Formula, Space group, Method, Result
Sc3Cu2Zn, P4/mmm, DFT (r2SCAN), calculated band-gap energy 0.0 eV
Sc2PdAl6, No. 164, PET-MAD-S 1.6 (machine-learned potential), C44 33.85 GPa; Voigt-Reuss-Hill Poisson ratio ν_VRH 0.285; v_L (polycrystal) 6.181 km s⁻¹; aggregate shear-wave velocity V_S 3.391 km s⁻¹; θ_D from the mean sound velocity 433.9 K
SnPb2SiO8, No. 12, DFT (r2SCAN), directional harmonic mean hole mass ⟨1/m_h*⟩⁻¹ 3.010 m_e; shear modulus (VRH average) 82.35 GPa; E_VRH 214.6 GPa; Voigt-Reuss-Hill Poisson ratio ν_VRH 0.303; v_L (polycrystal) 6.016 km s⁻¹
Zr6PtAg, Pm-3, DFT (r2SCAN), volume 21 A^3/atom